Simulation summary

NbPt2Se3 [P21/m] was studied in r²SCAN+rVV10, where its number of electrons in occupied 5d states per Pt atom equals 8.8, its occupied Pt 5d band center relative to the Fermi level equals -3.56 eV, its number of electrons in occupied 4d states per Nb atom equals 4.1, its occupied Nb 4d band center relative to the Fermi level equals -3.23 eV, its number of electrons in occupied 4p states per Se atom equals 4.3 and its occupied Se 4p band center relative to the Fermi level equals -3.69 eV.
Co2Rh4Ir5 [C2/m] was studied in r²SCAN, where its number of electrons in occupied 3d states per Co atom equals 7.6, its occupied Co 3d band center relative to the Fermi level equals -2.69 eV, its number of electrons in occupied 4d states per Rh atom equals 8.2, its occupied Rh 4d band center relative to the Fermi level equals -3.15 eV, its number of electrons in occupied 5d states per Ir atom equals 7.8 and its occupied Ir 5d band center relative to the Fermi level equals -3.81 eV.
Ba3OTe2 [#62] was studied in r²SCAN+rVV10, where its number of electrons in occupied 5p states per Ba atom equals 5.9, its normalized first moment of the occupied Ba 5p projected density of states about the VBM equals -12.13 eV, its number of electrons in occupied 2p states per O atom equals 5.4, its normalized first moment of the occupied O 2p projected density of states about the VBM equals -1.37 eV, its number of electrons in occupied 5s states per Te atom equals 1.9 and its normalized first moment of the occupied Te 5s projected density of states about the VBM equals -9.30 eV.
Within r²SCAN, Ba3Au4Si4 [C2/m] is found to have a number of electrons in occupied 5p states per Ba atom of 6.0, an occupied Ba 5p band center relative to the Fermi level of -13.41 eV, a number of electrons in occupied 5d states per Au atom of 9.6, an occupied Au 5d band center relative to the Fermi level of -4.97 eV, a number of electrons in occupied 3p states per Si atom of 3.4 and an occupied Si 3p band center relative to the Fermi level of -2.68 eV.
Sr3SbP [P21/c] was studied in r²SCAN+rVV10, where its number of electrons in occupied 5s states per Sb atom equals 1.8, its normalized first moment of the occupied Sb 5s projected density of states about the VBM equals -8.12 eV, its number of electrons in occupied 5p states per Sb atom equals 4.9, its normalized first moment of the occupied Sb 5p projected density of states about the VBM equals -1.24 eV, its number of electrons in occupied 3p states per P atom equals 4.9 and its normalized first moment of the occupied P 3p projected density of states about the VBM equals -1.05 eV.
Within r²SCAN, the hafnium nickel aluminum germanide Hf3NiAl3Ge2 [#189] is found to have a number of electrons in occupied 4s states per Ge atom of 1.2, an occupied Ge 4s band center relative to the Fermi level of -9.82 eV, a number of electrons in occupied 4p states per Ge atom of 3.0 and an occupied Ge 4p band center relative to the Fermi level of -3.87 eV.
Mn4Al3 [C2/m] was studied in r²SCAN, where its number of electrons in occupied 3d states per Mn atom equals 5.7, its occupied Mn 3d band center relative to the Fermi level equals -3.02 eV, its number of electrons in occupied 3p states per Al atom equals 2.6 and its occupied Al 3p band center relative to the Fermi level equals -3.75 eV.
the potassium protactinium neptunium sulfide K4PaNp3S8 [#166] was studied in r²SCAN+rVV10, where its number of electrons in occupied 5f states per Np atom equals 4.2, its occupied Np 5f band center relative to the Fermi level equals -1.27 eV, its number of electrons in occupied 3p states per S atom equals 4.7 and its occupied S 3p band center relative to the Fermi level equals -4.04 eV.
the rubidium mercury bromide RbHg2Br4 [#1] was studied in r²SCAN+rVV10, where its number of electrons in occupied 4p states per Rb atom equals 6.0, its normalized first moment of the occupied Rb 4p projected density of states about the VBM equals -9.62 eV, its number of electrons in occupied 5d states per Hg atom equals 10, its normalized first moment of the occupied Hg 5d projected density of states about the VBM equals -5.60 eV, its number of electrons in occupied 4p states per Br atom equals 5.6 and its normalized first moment of the occupied Br 4p projected density of states about the VBM equals -1.50 eV.
Sc5Rh6Sn [Cmmm] was studied in r²SCAN, where its number of electrons in occupied 3d states per Sc atom equals 1.8, its occupied Sc 3d band center relative to the Fermi level equals -2.85 eV, its number of electrons in occupied 4d states per Rh atom equals 8.4, its occupied Rh 4d band center relative to the Fermi level equals -3.00 eV, its number of electrons in occupied 5s states per Sn atom equals 1.3 and its occupied Sn 5s band center relative to the Fermi level equals -8.81 eV.
Ta3Rh5 [Cmmm] was studied in r²SCAN, where its number of electrons in occupied 5d states per Ta atom equals 3.8, its occupied Ta 5d band center relative to the Fermi level equals -3.36 eV, its number of electrons in occupied 4d states per Rh atom equals 8.2 and its occupied Rh 4d band center relative to the Fermi level equals -3.37 eV.
HgCu2SiTe2S2 [#5] was studied in r²SCAN, where its number of electrons in occupied 3d states per Cu atom equals 9.8, its normalized first moment of the occupied Cu 3d projected density of states about the VBM equals -2.09 eV, its number of electrons in occupied 5d states per Hg atom equals 10, its normalized first moment of the occupied Hg 5d projected density of states about the VBM equals -7.43 eV, its number of electrons in occupied 3p states per Si atom equals 2.3 and its number of electrons in occupied 5s states per Te atom equals 1.8.
Within r²SCAN+rVV10, VHTe2 [#160] is found to have a number of electrons in occupied 5p states per Te atom of 4.2 and a normalized first moment of the occupied Te 5p projected density of states about the VBM of -2.67 eV.
Within r²SCAN, Ca2GeS4 [#4] is found to have a number of electrons in occupied 4s states per Ge atom of 1.2, a normalized first moment of the occupied Ge 4s projected density of states about the VBM of -9.88 eV, a number of electrons in occupied 4p states per Ge atom of 2.3, a number of electrons in occupied 3p states per S atom of 5.0 and a normalized first moment of the occupied S 3p projected density of states about the VBM of -1.79 eV.
the platinum silicide PtSi64 [#215] was studied in r²SCAN, where its number of electrons in occupied 5d states per Pt atom equals 9.2, its normalized first moment of the occupied Pt 5d projected density of states about the VBM equals -4.03 eV, its number of electrons in occupied 3p states per Si atom equals 2.8 and its normalized first moment of the occupied Si 3p projected density of states about the VBM equals -3.82 eV.
the La-Sc-Ir compound LaScIr [#129] was studied in r²SCAN, where its number of electrons in occupied 5d states per Ir atom equals 8.1 and its occupied Ir 5d band center relative to the Fermi level equals -2.78 eV.
Within r²SCAN+rVV10, Y4CP [#15] is found to have a number of electrons in occupied 4d states per Y atom of 1.9, a number of electrons in occupied 2p states per C atom of 3.4, an occupied C 2p band center relative to the Fermi level of -2.02 eV, a number of electrons in occupied 3p states per P atom of 3.9 and an occupied P 3p band center relative to the Fermi level of -3.00 eV.
Within r²SCAN, the zirconium indium nitride Zr2InN [#63] is found to have a number of electrons in occupied 2p states per N atom of 4.0 and an occupied N 2p band center relative to the Fermi level of -5.26 eV.
Bi3NaO4Br2 [#38] was studied in r²SCAN, where its number of electrons in occupied 4p states per Br atom equals 5.6 and its normalized first moment of the occupied Br 4p projected density of states about the VBM equals -1.35 eV.
K2BiI5O15 [#39] was studied in r²SCAN, where its number of electrons in occupied 3p states per K atom equals 6.0, its normalized first moment of the occupied K 3p projected density of states about the VBM equals -11.35 eV, its number of electrons in occupied 6s states per Bi atom equals 1.9, its normalized first moment of the occupied Bi 6s projected density of states about the VBM equals -7.67 eV, its number of electrons in occupied 6p states per Bi atom equals 1.2 and its normalized first moment of the occupied Bi 6p projected density of states about the VBM equals -3.99 eV.
Nd(HCO2)3 [#160] was studied in r²SCAN, where its number of electrons in occupied 2p states per O atom equals 4.7 and its normalized first moment of the occupied O 2p projected density of states about the VBM equals -3.00 eV.
Within r²SCAN, Ti2Mn4Al3C3 [C2/c] is found to have a number of electrons in occupied 3d states per Ti atom of 2.9, an occupied Ti 3d band center relative to the Fermi level of -2.46 eV, a number of electrons in occupied 3d states per Mn atom of 5.7, an occupied Mn 3d band center relative to the Fermi level of -2.75 eV, a number of electrons in occupied 3p states per Al atom of 2.4 and an occupied Al 3p band center relative to the Fermi level of -3.60 eV.
Within r²SCAN, the titanium molybdenum arsenide TiMo3As4 [#6] is found to have a number of electrons in occupied 3d states per Ti atom of 2.9, an occupied Ti 3d band center relative to the Fermi level of -2.30 eV, a number of electrons in occupied 4d states per Mo atom of 5.4, an occupied Mo 4d band center relative to the Fermi level of -2.87 eV, a number of electrons in occupied 4s states per As atom of 1.5 and an occupied As 4s band center relative to the Fermi level of -11.92 eV.
Within r²SCAN+rVV10, the barium calcium cadmium antimonide BaCaCdSb2 [#36] is found to have a number of electrons in occupied 5p states per Ba atom of 6.0, a normalized first moment of the occupied Ba 5p projected density of states about the VBM of -13.84 eV, a number of electrons in occupied 4d states per Cd atom of 10, a normalized first moment of the occupied Cd 4d projected density of states about the VBM of -9.07 eV, a number of electrons in occupied 5s states per Sb atom of 1.8 and a normalized first moment of the occupied Sb 5s projected density of states about the VBM of -8.90 eV.